First-principles data

Compound, Symmetry, Case, Functional, Remark, ω_max(Γ) [cm^-1]
Be5Se2Te3, I-4m2, at 12 GPa, r²SCAN, without LO-TO splitting, 647
Na5PS, P4/mmm, -, BEEF-vdW, without LO-TO splitting, 244
Na3HgF6, R3, -, r²SCAN, without LO-TO splitting, 409
La2Rh2AlSi, P4mm, -, HSE06, without LO-TO splitting, 331